Computed values

Task: estimate the HSE result for Sr2Ca2SbBiSe (space group I4mm).
Answer: calculated band gap Eg 1.24 eV

Q: What does r2SCANh give for CuZnGaSe3 (space group Cm, monoclinic)?
A: The calculated band gap Eg is 0.32 eV.

Task: estimate the r²SCAN result for Pd8Ni3Pt (space group P1, triclinic) (+0.8% uniaxial strain along [100]).
Answer: calculated band gap Eg 0.00 eV

Q: What does AM05 give for Co2PtPd (space group Pmmm)?
A: The calculated band gap Eg is 0.00 eV.

Q: What does HLE17 give for ramsdellite TiO2 (space group Pnma, orthorhombic) (-2.4% uniaxial strain along [001])?
A: The calculated band gap Eg is 2.58 eV.
Experiment gives unstrained TiO2 (tetragonal) a band gap of 3.05 eV.

Task: estimate the evGW0@PBEsol result for Mo3S4Se2 (space group Cm, monoclinic) (at 6 GPa).
Answer: calculated band gap Eg 0.86 eV

Task: estimate the OFR2 result for WMg6 (space group Fm-3m, cubic).
Answer: calculated band gap Eg 0.00 eV

Task: estimate the SOGGA11-X result for CuAgSiSSe2 (space group P21).
Answer: calculated band gap Eg 3.92 eV

Task: estimate the GW (G0W0 from PBEsol) result for PdS2O5 (space group C2/c) (+2.4% biaxial strain in the (010) plane, other dimensions held).
Answer: calculated band gap Eg 2.61 eV

Task: estimate the HSE result for antiperovskite Sr3GeO (space group Pnma, orthorhombic) (+1.5% biaxial strain in the (001) plane, other dimensions held).
Answer: calculated band gap Eg 0.91 eV

Task: estimate the HSE result for MgB4 (space group Pnma, orthorhombic) (+3.6% biaxial strain in the (001) plane, other dimensions held).
Answer: calculated band gap Eg 0.54 eV

Task: estimate the HSE result for TiVRh (space group P2/c, monoclinic) (-1.5% biaxial strain in the (001) plane).
Answer: calculated band gap Eg 0.00 eV